DFT results

Fe4HgPb [P-6m2] was studied in DFT (LDA) (remark: doubtful: it includes the strain energy of another functional's geometry), where its ΔHf equals 0.47 eV atom⁻¹.
Measurements on TiNi3 (P63/mmc) find a formation enthalpy of -140.3 kJ/mol. L12 TiNi3 [Pm-3m] was studied in DFT (LDA), where its ΔHf equals -0.53 eV atom⁻¹.
Ca2V2CrO8 [C2/m, No. 12] was studied in PBE+U, where its ΔHf equals -2.78 eV atom⁻¹.
CuSbTe2 [Pnma, No. 62] was studied in PBE+D3(BJ), where its ΔHf equals 0.01 eV atom⁻¹.